- gas-phase dissociative ionization e⁻ + Al(vinyl)2 → Al(vinyl)⁺ + C2H3 + 2 e⁻: ωB97M-V//ωB97X-D3(BJ) (remark: not checked against measurements) thermochemical threshold energy at 0 K 9.91 eV
- the reaction Mo(CH2CHCH2)Cp(CO)2* → MoCp(CO)2* + CH2CHCH2* on Mo(110) precovered with 1.1 (Cp) per nm², 1.75 nm² cell: optB88-vdW//rev-vdW-DF2 (remark: the same calculation in rev-vdW-DF2 missed its lab check on clean surfaces' barriers; the saddle has no imaginary mode on a rigid slab) energy of the transition state relative to the gas-phase reactant -4.79 eV
- wurtzite Al₀.₇₅Sc₀.₂₅N with 4.17% B on the cation sublattice, stress-free, one quasi-random Al34Sc12B2N48 cell, lowest unconstrained path found for polarization reversal in 48 formula units: HSE06 on r2SCAN+rVV10 geometries (remark: not checked against measurements) switching barrier 59.1 meV per formula unit
- gaseous Ti(C5Me5)(OMe)⁺, doublet, cation of: methoxo(pentamethylcyclopentadienyl)titanium: ωB97X-D3(BJ) Hirshfeld charge on the Ti atom 0.71 e, Hirshfeld charge on the pentamethylcyclopentadienyl ligand 0.39 e, Hirshfeld charge on the methoxo ligand -0.10 e, Hirshfeld spin population on the Ti atom 0.96, Hirshfeld spin population on the pentamethylcyclopentadienyl ligand 0.05, Hirshfeld spin population on the methoxo ligand -0.01
- C-type Y₂O₃, K in an interstitial position (Kᵢ): HSE06 (remark: the carriers may be the host's own; a lower state may be missing; a further charge may be stable; this method missed its lab check) highest stable charge 1 e, lowest stable charge 0.00 e
- dissociative electron capture by gaseous CrO₂Br to give CrOBr + O⁻: CCSD(T)//ωB97X-D3(BJ) (remark: not checked against measurements; some of this molecule's thresholds have a large triples correction; spin-contaminated) thermochemical threshold energy at 0 K 3.39 eV
- zinc blende InP (F-43m, no. 216), Zr substitutional on In (Zr(In)), charge +1, no free-carrier scattering, 1e20 defects/cm³: r2SCAN + T-matrix and Boltzmann transport (remark: this method missed its lab check on dopants that give free carriers; the defect's scattering is probably a little low) lattice thermal conductivity at 200 K 42.5 W/(m K), lattice thermal conductivity at 400 K 24.0 W/(m K), lattice thermal conductivity at 600 K 16.4 W/(m K)
- an isolated pair of neutral Fe and Nb atoms, lowest electronic state found, spin-unrestricted: scalar-relativistic r2SCAN (remark: spin-contaminated, so the true ground state's may differ) net number of unpaired spins (1.1 Å apart) 1, net number of unpaired spins (1.2 Å apart) 1, net number of unpaired spins (1.4 Å apart) 1, net number of unpaired spins (1.5 Å apart) 1, net number of unpaired spins (1.8 Å apart) 1
- amorphous TiO2 with 4.1 OH per nm², reaction O-H* + Ti(NMe2)4 → O-Ti(NMe2)3* + HNMe2 (Ti(NMe2)4 = tetrakis(dimethylamido)titanium) at a full inhibitor layer of butanethiol (bound by BuSH + OH* → C4H9S* + H2O; 2.7 per nm²), 1.46 nm² cell: optB88-vdW//r2SCAN+rVV10 (remark: not checked against measurements; a surface atom is drawn up, over an unknown barrier; one patch of a glass that a learned potential made) reaction energy (from the separated reactants to the adsorbed products) -1.63 eV
- free-standing HfO₂ slab (parent phase: polar orthorhombic Pca21, orientation: (101), cation layers: 4), polar axis c, 1×2 cell, with 1 × (O²⁻ added on the positive face and O²⁻ taken off on the negative face) per 73 Å² cell: HSE06 on r2SCAN+rVV10 geometries (remark: not checked against measurements) energy of the crystal that it was cut from relative to the bulk monoclinic (P21/c) phase 72.4 meV per cation
- B2 PtSc (Pm-3m, no. 221), r2SCAN structure: PBEsol + Boltzmann transport with a constant mean free path (remark: not checked against measurements; the lattice has imaginary phonons at 295 K in one or more functionals) transverse orbital magnetoresistance Δρ/ρ (averaged over three axes, with field times mean free path at 100 T nm) 0.77 %, transverse orbital magnetoresistance Δρ/ρ (averaged over three axes, with field times mean free path at 1000 T nm) 18 %, longitudinal orbital magnetoresistance Δρ/ρ (averaged over three axes, with field times mean free path at 100 T nm) 0.41 %, longitudinal orbital magnetoresistance Δρ/ρ (averaged over three axes, with field times mean free path at 1000 T nm) 8.0 %
- gas-phase reaction Al(CH3CH(CH2)CH3)2F → Al(CH3CH(CH2)CH3)(CH3)F + CH3CHCH2: rev-vdW-DF2//PBE0-D3(BJ) (remark: the same calculation in ωB97M-V missed its lab check on main-group barriers) activation enthalpy at 298 K (one step) 129.8 kJ/mol
- reaction Ru(dmbd)(CO)2* → Ru(dmbd)(CO)* + CO* on Ru(0001), dmbd: 2,3-dimethylbutadiene: harmonic transition-state theory on optB88-vdW//rev-vdW-DF2 (remark: the same calculation in rev-vdW-DF2 missed its lab check on barriers) log10 of the forward rate constant in s⁻¹ (200 °C) 10.9, log10 of the forward rate constant in s⁻¹ (300 °C) 11.4, log10 of the forward rate constant in s⁻¹ (400 °C) 11.9, log10 of the backward rate constant in s⁻¹ (300 °C, per site at unit coverages) 8.5
- Si-O bond breaking by H₃PO₄ (aqueous, SiO_xN_y cluster model Si(OSiH₃)₂(NH₂)-OSiH₃), 3 further explicit waters, etchant at 1 mol/L, associative path: ωB97M-V/SMD//B3LYP-D4 (remark: this method missed its lab check; probably overstates the barrier, as another protonated group would leave first) gas-phase electronic part of the Gibbs energy barrier at 25 °C 46.3 kJ/mol, continuum solvation part of the Gibbs energy barrier at 25 °C 9.1 kJ/mol, zero-point part of the Gibbs energy barrier at 25 °C -1.9 kJ/mol, thermal enthalpy part of the Gibbs energy barrier at 25 °C -2.6 kJ/mol, entropic (-TΔS) part of the Gibbs energy barrier at 25 °C 3.6 kJ/mol
- free-standing ZrO₂ slab (parent phase: polar orthorhombic Pca21, orientation: (001), cation layers: 4), polar axis c, with 1 × (F⁻ added on the positive face and O replaced by F on the negative face) per 27 Å² cell: HSE06 on r2SCAN+rVV10 geometries (remark: not checked against measurements; rough, as the bare film leaves this phase) energy change from the bare film (per pair of charges put on the faces, taking up HF and giving off H2O, negative if favorable) -1.292 eV
- the gas-phase reaction cyclo[CH2CH2CH2CH2CH2CH2CH2CH2] → cyclo[CH2CH2CH2CH2CH2CH2CH2CH] + H: r2SCAN+rVV10//PBE0-D3(BJ) reaction enthalpy at 298 K 366.6 kJ/mol
- CoSi2 (Fm-3m), Re on Si's site: PBEsol (remark: not checked against measurements) formation energy relative to that of Re's most stable site (extreme Co-rich limit, where a native defect costs no energy) 0.22 eV, formation energy relative to that of Re's most stable site (extreme Si-rich limit, where a native defect costs no energy) 0.65 eV, formation energy relative to that of Re's most stable site (chemical potentials midway between their two extremes) 0.44 eV
- low-density non-crystalline InGaZnO₄ (mass density 4.75 g/cm³), In atom (with a share of the trapped electrons; neighbours O at 2.03, 2.11 and 2.18 Å; nearest metal In at 2.72 Å; 3.72 Å from the defect) at interstitial H (charge -1; as a hydroxyl; nearest metals Zn at 2.6 Å, Zn at 2.6 Å, In at 2.7 Å, Ga at 2.8 Å and Ga at 3.1 Å): LAK on r2SCAN geometries (remark: such values missed their lab check, which had only other elements; a learned potential made the glass; metals trap two of the electrons, and in HSE06 such forms are almost never as stable as charge +1) quadrupole coupling C_Q of ¹¹⁵In -335 MHz, field-gradient asymmetry η 0.21
- aqueous [Cr(SO4)(H2O)5]⁺, octahedral, quartet, ligand bound by 1 sulfuryl O; ligand, in any protonation state: sulfate: ωB97M-V/SMD//B3LYP-D4 with no outer waters intrinsic atomic orbital charge on Cr 1.58 e, intrinsic atomic orbital charge on the SO4 ligand -1.45 e, mean intrinsic atomic orbital charge per water ligand 0.17 e, intrinsic atomic orbital charge on the most positive H 0.452 e, spin population on Cr 2.92
- CaTiO₃ in its perovskite form, (110) film at +2% biaxial strain, space group Pna21: HSE06 on r2SCAN+rVV10 geometries (remark: not checked against measurements) computed band gap 4.16 eV
- amorphous In-Ga-Zn-O (In:Ga:Zn = 2:1:1), O atom (of those within 4 Å) whose 1s level changes most at an O vacancy (charge 0): r2SCAN with half a core hole (remark: such values missed their lab check; a learned potential made the glass; some sites may ionize in a larger cell; some sites include a lasting rearrangement of the glass) centroid of the O K-edge absorption (over 528 to 548 eV, with 1 eV broadening, calibrated to ZnO's measured peak, mean over 16 sites) 538.60 eV, centroid of the O K-edge absorption (over 528 to 548 eV, with 1 eV broadening, calibrated to ZnO's measured peak, lowest of 16 sites) 537.92 eV, centroid of the O K-edge absorption (over 528 to 548 eV, with 1 eV broadening, calibrated to ZnO's measured peak, highest of 16 sites) 539.29 eV, scatter (1σ) of the centroid of the O K-edge absorption (over 16 sites) 0.35 eV, centroid of the O K-edge absorption (over 528 to 548 eV, with 1 eV broadening, calibrated to ZnO's measured peak, mean over the 3 sites where it's bonded to 2 In and 1 Ga) 538.91 eV, centroid of the O K-edge absorption (over 528 to 548 eV, with 1 eV broadening, calibrated to ZnO's measured peak, mean over the 4 sites where it's bonded to 2 In and 1 Zn) 538.46 eV
- wurtzite GaN, Cu substitutional on Ga (Cu(Ga)), in its lowest form at each charge: DD-r2SCAN (remark: not checked against measurements) lowest principal value of the elastic dipole (positive if it expands the crystal) (charge 0) -1.4 eV, middle principal value of the elastic dipole (positive if it expands the crystal) (charge 0) -1.2 eV, highest principal value of the elastic dipole (positive if it expands the crystal) (charge 0) 3.4 eV
- SiHN(CH₃)₂ on a tetragonal MoSi₂(110) surface terminated by both Mo and Si atoms: optB88-vdW//rev-vdW-DF2 (remark: the same calculation in rev-vdW-DF2 missed its lab check) formation energy (against CH4(g), NH3(g), SiH4(g) and H2(g)) 0.26 eV
- Ni₁₂YB₆ (R-3m, no. 166), r2SCAN structure: r2SCAN with spin–orbit coupling + Boltzmann transport with a constant relaxation time (remark: the same calculation in r2SCAN missed its lab check on Hall coefficients for a constant mean free path) ordinary weak-field Hall coefficient at 295 K (negative if electron-like) (field along a) -0.811 ×10⁻¹⁰ m³/C, ordinary weak-field Hall coefficient at 295 K (negative if electron-like) (field along c) 1.40 ×10⁻¹⁰ m³/C, ordinary weak-field Hall coefficient at 295 K (negative if electron-like) (averaged over directions) -0.074 ×10⁻¹⁰ m³/C